the antiperovskite AlTi3C (100) surface was studied in RPBE, where its DFT-RPBE adsorption energy E_ads of H equals -0.71 eV, its RPBE adsorption energy of OH equals -1.788 eV and its RPBE-calculated ΔE_ads(H) − ΔE_ads(OH) equals 1.08 eV.
the Ag2KAsSe4 (101) surface (space group I-42m, tetragonal) (atoms: as cut) was studied in r2SCAN+rVV10, where its semi-local DFT ionization potential (IP) equals 3.21 eV and its electron affinity (semilocal DFT) equals 3.02 eV.
Within DFT (r2SCAN), lanthanum tantalum silicide (LaTaSi3) (space group P6_3/mmc, hexagonal) is found to have a ΔEf of -0.6 eV atom⁻¹.
Within r2SCANh, Pb8Zr4Ti3SiO24 (space group I4mm) is found to have a calculated electronic band gap of 3.3 eV.
intermetallic MnRh5Zn6 (space group Immm, orthorhombic) was studied in DFT (r2SCAN), where its ΔEf equals -0.5 eV atom⁻¹.
Within DFT (r2SCAN), intermetallic CuCd6 (space group Cmcm, orthorhombic) is found to have a ρ of 8.74 g/cc, an energy above the convex hull of competing phases of 15 meV atom⁻¹, a cohesive energy Ec of 1.46 eV atom⁻¹ and a density of states at the Fermi level of 0.29 per eV per atom.
Within DFT (r2SCAN), Sr2Pt8As (space group Amm2) is found to have a cell volume per atom of 19 Å3/atom.
the intermetallic TbPt2CuGa2 (110) surface (space group Cmmm, orthorhombic) was studied in DFT (r2SCAN), where its surface energy equals 1.3 J m⁻².
Within r2SCAN+rVV10, Cd5TeSe4 (space group Imm2, orthorhombic) is found to have a bulk modulus K of 51 GPa.
Within the study of a molecule's splitting in DFT (r2SCAN, on a path from the gas that only a learned potential relaxed), the intermetallic Mg2Pd4CdTl (041) surface (space group Pbam, orthorhombic) (remark: on (041)) is found to have a r2SCAN E_act for surface dissociation of H2 (gas-phase initial state) of 0 eV.
Measurements on YScO3 (phase not stated) find a band gap of 5.8 eV (film, co-sputtered on Ge). Within evGW0, yttrium scandium oxide (YScO3) (space group Ibca, orthorhombic) is found to have a calculated electronic band gap of 6.6 eV.
Within RPBE, a (51-1)-oriented surface of iron aluminum silicide (Fe8Al2Si) (space group C2/m, monoclinic) is found to have a RPBE adsorption energy of COOH of -0.96 eV, a RPBE adsorption energy of HCOO of -1.33 eV and a difference in adsorption energies ΔΔE_ads(COOH − HCOO) at the RPBE level of 0.366 eV.